DFT results

| Compound | Space group | Method | Result | experiment |
|---|---|---|---|---|
| Cu₂ZnSiTe₄ | Pmn2₁ | r²SCAN+rVV10 | ρ 5.80 g/cm³; E_hull (compound itself excluded from the hull) 13 meV per atom; atomisation energy per atom 3.30 eV per atom | Cu2ZnSiTe4 (stannite, I-42m): density 5.77 g/cm³ (300 K, X-ray) |
| Hf₂Sb | Pnnm | DFT (r2SCAN) | ρ 11.84 g/cm³; E_hull (compound itself excluded from the hull) -7 meV per atom; atomisation energy per atom 5.61 eV per atom; DOS at the Fermi level 0.53 per eV per atom | - |